1. AlKSiO4 in I-4: mBEEF directionally averaged hole effective mass (harmonic mean) 2.464 m0, median optical transition energy 13.92 eV
2. ordered LiIn0.5Ga0.5S0.5Se1.5 in P1: DFT (LDA) directionally averaged hole effective mass (harmonic mean) 0.483 m0
3. MgCN2 in R-3m, [0001] axis strained uniaxially by -3%: TM directionally averaged hole effective mass (harmonic mean) 1.141 m0, strain energy Es 11.31 meV atom⁻¹, uniaxial stress σ (positive in tension) -10.88 GPa
4. GeSb4S7 in P-3m1, under biaxial strain of +1.5% in the (0001) plane, other dimensions fixed: hybrid DFT (HSE06) (remark: doubtful) directionally averaged hole effective mass (harmonic mean) 0.477 m0
5. C7H5NO5 in P-1, biaxial ε∥ = +0.75%, (001) plane: r2SCAN+D3(BJ) (remark: doubtful) directionally averaged hole effective mass (harmonic mean) 3.457 m0
6. alpha′-Ga2S3 in Cc, applied [001]–[010] shear of +2.25%: GLLB-SC directionally averaged hole effective mass (harmonic mean) 0.909 m0
7. ordered Sn0.25Ge0.25Si0.5O2 in Pm, same cell size and shape as TiGeSi2O8: DFT (PBEsol) directionally averaged hole effective mass (harmonic mean) 1.338 m0
8. SnHf2S2Se4 in P3m1, at 2 gigapascals: r2SCAN+D3(BJ) directionally averaged hole effective mass (harmonic mean) 0.292 m0
9. C5FeS5 in C2/c: rMGGAC directionally averaged hole effective mass (harmonic mean) 2.277 m0
10. C8H10N14O4 in P-1: r2SCAN+D3(BJ) directionally averaged hole effective mass (harmonic mean) 1.827 m0
11. CH7Ga3O in P-1: HSE06+D3(BJ) (remark: doubtful) directionally averaged hole effective mass (harmonic mean) 0.851 m0
12. C2H4N2S2 in P21/c, at 3 gigapascals: HSE06+D3(BJ) (remark: doubtful) directionally averaged hole effective mass (harmonic mean) 2.477 m0
13. ordered In0.25Sc0.75N in Imm2: DFT (LDA) directionally averaged hole effective mass (harmonic mean) 0.476 m0
14. C10H6Te2 in P-1: r2SCAN+D4+SOC directionally averaged hole effective mass (harmonic mean) 2.110 m0
15. C12H14Cl2N2O8 in P-1: rVV10 (remark: doubtful) directionally averaged hole effective mass (harmonic mean) 8.868 m0
16. AlCuMg2Se4 in I-42m: DFT (LDA) directionally averaged hole effective mass (harmonic mean) 0.556 m0